DFT-PBEsol run on L11 CuNi(10-10) surface [R-3m, no. 166], 3.6 Å thick film finished: specific surface energy = 2.36 J/m^2
DFT (LDA) run on rutile SnO2(100) surface [P4_2/mnm, no. 136], 7.2 Å thick film (remark: doubtful: it includes the strain energy of another functional's geometry) finished: specific surface energy = 1.62 J/m^2
PET-OMAD-S (machine-learned potential) run on AlScAs2(11-20) surface [R-3m, no. 166], 7.6 Å thick film finished: specific surface energy = 1.00 J/m^2
PET-OMAD-S (machine-learned potential) run on ZnMgO2(100) surface [Pmn2_1, no. 31], 6.6 Å thick film finished: specific surface energy = 1.24 J/m^2
DFT-PBEsol run on NbReSi [P-62m], (10-10) surface, 11.8 Å film finished: specific surface energy = 2.87 J/m^2
DFT-r2SCAN run on AlInO3(11-20) surface [R3c, no. 161], 5.2 Å thick film finished: specific surface energy = 1.40 J/m^2
DFT-PBEsol run on MgZnNF [P-6m2], (11-20) surface, 7.0 Å film finished: specific surface energy = 0.58 J/m^2
PBEsol+D3(BJ) run on MgO(110) surface, 10.5 Å thick film finished: specific surface energy = 3.06 J/m^2 [lab value: MgO (Fm-3m): mean surface energy = 1 J/m² (298 K)]
DFT (LDA) run on MoTa(010) surface [Cmmm, no. 65], 11.6 Å thick film (remark: doubtful: it includes the strain energy of another functional's geometry) finished: specific surface energy = 3.07 J/m^2
DFT-PBE run on ScInN2 [R-3m], (11-20) surface, 9.9 Å film finished: specific surface energy = 1.90 J/m^2
DFT-PBEsol run on Si3CGe2(100) surface [I-4m2, no. 119], 7.2 Å thick film finished: specific surface energy = 1.00 J/m^2
DFT-r2SCAN run on AlIn4P5(11-20) surface [R3m, no. 160], 8.3 Å thick film (remark: doubtful: it includes the strain energy of another functional's geometry) finished: specific surface energy = 0.73 J/m^2
optB86b-vdW run on Ba2N [R-3m], (11-20) surface, 9.8 Å film (remark: doubtful: it includes the strain energy of another functional's geometry) finished: specific surface energy = 0.41 J/m^2
DFT-PBEsol run on Mn2Ta(10-10) surface [P6_3/mmc, no. 194], 12.3 Å thick film (remark: doubtful) finished: specific surface energy = 3.51 J/m^2
PET-OMat-S (machine-learned potential) run on NbMnP2(10-10) surface [P-3m1, no. 164], 8.5 Å thick film finished: specific surface energy = 1.38 J/m^2
DFT-PBE run on alpha-Ga2O3(0001) surface, 4.5 Å thick film finished: specific surface energy = 0.96 J/m^2
PET-MAD-S 1.6 (machine-learned potential) run on TiMo [Cmmm], (010) surface, 11.7 Å film finished: specific surface energy = 2.38 J/m^2
DFT-PBEsol run on NiSb2 [Pnnm], (010) surface, 9.4 Å film finished: specific surface energy = 0.94 J/m^2
DFT-PBE run on trigonal NbLiO3(11-20) surface, 10.3 Å thick film (remark: doubtful: it includes the strain energy of another functional's geometry) finished: specific surface energy = 0.88 J/m^2
SevenNet-l3i5 (machine-learned potential) run on GaN(10-10) surface, 13.8 Å thick film finished: specific surface energy = 1.53 J/m^2
DFT-PBEsol run on Ga3InAs3Sb(010) surface [Cm, no. 8], 6.3 Å thick film finished: specific surface energy = 0.60 J/m^2
DFT-PBE run on Cu3Sn [P63/mmc], (0001) surface, 8.6 Å film finished: specific surface energy = 0.87 J/m^2
DFT-PBE run on CrWSi4(100) surface [Cmmm, no. 65], 8.9 Å thick film (remark: doubtful: it includes the strain energy of another functional's geometry) finished: specific surface energy = 2.12 J/m^2
EAM (force field) run on AgAu(10-10) surface [R-3m, no. 166], 4.2 Å thick film finished: specific surface energy = 1.10 J/m^2